DFT results

| crystal | symmetry | case | theory | remark | result |
|---|---|---|---|---|---|
| tetragonal Cd2Te3Zn | I-4m2, No. 119 | (100) slab, t_film = 9.1 Å | PBE+D3 | doubtful: it includes the strain energy of another functional's geometry | γ_surf 0.38 J m-2 |
| In2Sb2S3Te3 | Cm | - | PBE+D3(BJ) | - | volume per atom 27.1 Å³ per atom |